DFT results

## cubic CdSe(110) on a Th3P4(110) substrate
r2SCAN+rVV10 results
work of separation: 1.28 J/m²
shortest distance across: 2.40 Å
interface dipole: 0.182 eV

## Ca3SnO(110)/ZnTe(110) interface
r2SCAN+rVV10 with HSE06 band edges results
valence offset (film less substrate): 1.59 eV
conduction offset (film less substrate): -0.208 eV

## Ag(100) on a NaScO2(10-14) substrate
r2SCAN+rVV10 results
shortest distance across: 2.49 Å
interface dipole: 1.32 eV

## Tl(0001) coating on Mo-terminated MoC(0001) (tungsten carbide structure)
r2SCAN+rVV10 results
work of separation: 2.11 J/m²
work of adhesion (at most twice the metal's surface energy): 0.938 J/m²
contact angle: 0 degrees
spacing: 2.51 Å